Calculated properties

## low-density non-crystalline InGaZnO4 (mass density 5.53 g/cm³), O atom (neighbours In at 2.03 Å (which has 5 O), In at 2.09 Å (6 O), In at 2.16 Å (4 O); 3.35 Å from the defect) at an O vacancy (charge 0; the missing O was bonded to 3 In and 1 Ga; nearest metals In at 1.7 Å, Ga at 1.8 Å, In at 2.4 Å, In at 2.6 Å and Zn at 3.3 Å)
r²SCAN results
remark: not checked against measurements; a learned potential made the glass; with the core hole its sign may differ
O 1s binding energy shift without final-state effects, relative to the O average in the defect-free film: -0.71 eV
initial-state chemical shift of the O 1s XPS binding energy from the same atom's defect-free value: -0.32 eV